## KCoIO6 (space group P312)
PBE+U results
ε_inf: 4.59
frequency of the softest optical mode at the Brillouin-zone center: 95 cm-1
maximum zone-center phonon frequency with LO-TO splitting: 683 cm-1

## cubic AgAl5S8 (space group F-43m)
r²SCAN results
ε_inf: 5.95
frequency of the softest optical mode at the Brillouin-zone center: 95 cm-1
maximum zone-center phonon frequency with LO-TO splitting: 483 cm-1

## AlSCl (space group P3m1)
r²SCAN results
ε_inf: 3.51

## rhombohedral FeVO3 (space group R-3)
PBEsol+U results
ε_inf: 12.14
frequency of the softest optical mode at the Brillouin-zone center: 179 cm-1
maximum zone-center phonon frequency with LO-TO splitting: 620 cm-1

## K2Sr(O2)2 (space group Ibam)
r²SCAN results
ε_inf: 2.63
frequency of the softest optical mode at the Brillouin-zone center: 48 cm-1
maximum zone-center phonon frequency with LO-TO splitting: 834 cm-1

## rhombohedral KN3 (space group R-3m)
r²SCAN results
ε_inf: 2.14
frequency of the softest optical mode at the Brillouin-zone center: 123 cm-1
maximum zone-center phonon frequency with LO-TO splitting: 2228 cm-1
experiment: KN3 (I4/mcm): electronic permittivity 2.3

## hexagonal RbAcS2 (space group P63/mmc)
HSE06 results
ε_inf: 3.95
frequency of the softest optical mode at the Brillouin-zone center: 28 cm-1
maximum zone-center phonon frequency with LO-TO splitting: 267 cm-1

## Na2C2O4 (space group P-1)
HSE06 results
ε_inf: 2.17
frequency of the softest optical mode at the Brillouin-zone center: 116 cm-1
maximum zone-center phonon frequency with LO-TO splitting: 1807 cm-1